compound & system & theory & remark & ΔBE(As 3d) vs. defect-free bulk [eV] \\
\hline
cubic gallium monoarsenide & vacancy-vacancy pair (VAs–VGa), charge -2, atom: As with 3 Ga at 2.41 to 2.42 Å, 2.2 Å from the defect & PBEsol ΔSCF on r2SCAN geometries & such values missed their lab check; one k-point can split like atoms by about 0.3 eV & -1.09 \\